- a bilayer of α-In2Se3 (fourfold side up) on α-In2Se3 (fourfold side down) in AbBcA AcBbA stacking, at +4% biaxial strain, sites lettered from the bottom, anions in capitals: LDA (remark: not checked against measurements; rough, as the gap is nearly or fully closed) relative energy ΔE (reference: AbBcA BaCcB stacking) 137.42 meV per unit cell, interlayer distance between facing atomic planes 3.737 Å